compound, space group, case, expt., functional, remark, result
As₃Ga₅Se₃, Pmm2, "Hg_{Ga} (next to 3 As and 1 Se), substituted fraction x = 1/30", "undoped Ga2.5As1.5Se1.5 (alloy, sphalerite, F-43m): band gap = 1.6 eV (conductivity and Hall vs temperature)", HLE16, -, computed largest energy gap near the Fermi level 0.988 eV; computed E_gap (HOMO-LUMO) 0.000 eV
In2Si2O7, Fd-3m, "Co substituting for In, 1 in 8", -, DD-r2SCANH, "doubtful: the run may have ended in a false, metastable or unconverged electronic or spin state", computed largest energy gap near the Fermi level 2.516 eV; computed E_gap (HOMO-LUMO) 1.249 eV; M_tot per cell 2 μ_B; largest atomic spin magnetic moment 2.062 μ_B
Cd6S2Se3Te, P3m1, "neutral Cd vacancy (site 6 of 6), 48-atom cell", -, MS-PBEl, doubtful, computed largest energy gap near the Fermi level 0.766 eV
MgS₃Zn₂, P31m, "P_{S} (next to 4 Zn), substituted fraction x = 1/18", -, HSE06, -, computed largest energy gap near the Fermi level 2.965 eV; computed E_gap (HOMO-LUMO) 0.000 eV; M_tot per cell 1 μ_B; largest atomic spin magnetic moment 0.242 μ_B
Ba4Zn2Si4SO13, P1, -, -, HSE06, -, computed largest energy gap near the Fermi level 5.201 eV; computed E_gap (HOMO-LUMO) 5.201 eV
Cd₄SSe₂Te, Pma2, "Te_{Se}⁰ (site 1 of 2), 32 atoms per supercell", -, HISS, -, computed largest energy gap near the Fermi level 1.692 eV; computed E_gap (HOMO-LUMO) 1.692 eV
Ag₂Na₄PSb, Amm2, -, -, HSE06, -, computed largest energy gap near the Fermi level 1.146 eV; computed E_gap (HOMO-LUMO) 1.146 eV
SnS2, R-3m, -, SnS2 (P-3m1): band gap = 2.17 eV, HSE06+D3(BJ), -, computed largest energy gap near the Fermi level 2.158 eV; computed E_gap (HOMO-LUMO) 2.158 eV